DFT results

When Pb3MgZnSn3S8 (Cm, #8) is calculated with PET-MAD-S 1.6 (machine-learned potential) (remark: doubtful: the cell and its end members may not have kept one structure), the E_mix (ref. Pb3Mg2Sn3S8 and Pb3Zn2Sn3S8, both Cm) is 25.95 meV/atom.